{"compound": "NbSSe", "space_group": "P63mc", "system": "2D slab, 1 layer thick", "method": "DFT-LDA", "remark": "doubtful", "work function φ [eV]": 6.1}
{"compound": "WMoTe4", "space_group": "Pm", "system": "2D slab, 1 layer thick", "method": "DFT (PBEsol)", "work function φ [eV]": 4.5}
{"compound": "CaFe2PAs(100)", "space_group": "I4mm", "system": "5.8 Å thick film", "method": "DFT-LDA", "remark": "doubtful", "work function φ [eV]": 4.4}
{"compound": "HfZrN2", "space_group": "P-6m2", "system": "(11-20) surface, 7.9 Å film", "method": "DFT (PBE)", "work function φ [eV]": 3.8}
{"compound": "Pt2GeSi", "system": "(100)-oriented film, ~7 Å thick, indexed on the ordered crystal's axes, outermost Ge replaced by Zr", "method": "DFT-LDA", "work function φ [eV]": 4.3}
{"compound": "MnFe", "space_group": "Pm-3m", "system": "(110) surface, 5.9 Å film", "method": "r2SCAN meta-GGA", "remark": "doubtful", "work function φ [eV]": 4.7}
{"compound": "Sc3Cd", "space_group": "P63/mmc", "system": "(0001) surface, 10.4 Å film", "method": "WC", "work function φ [eV]": 3.7}
{"compound": "VPtSi(110)", "space_group": "F-43m", "system": "8.2 Å thick film", "method": "DFT (PBEsol)", "work function φ [eV]": 4.6}
{"compound": "PbGe3(11-20)", "space_group": "P3m1", "system": "6.3 Å thick film", "method": "DFT (PBE)", "work function φ [eV]": 4.6}
{"compound": "Zr2AlN", "space_group": "P63/mmc", "system": "(10-10) surface, 11.2 Å film", "method": "AM05", "work function φ [eV]": 3.2}
{"compound": "HfZr2Ti3N6", "space_group": "C2/m", "system": "(100) surface, 14.0 Å film", "method": "optB88-vdW", "work function φ [eV]": 2.8}
{"compound": "SiC", "space_group": "P63/mmc", "system": "(11-20) surface, 8.6 Å film", "experiment": "SiC (6H, P63mc): work function 4.7 eV (300 K, n-type)", "method": "DFT (PBE)", "work function φ [eV]": 5.4}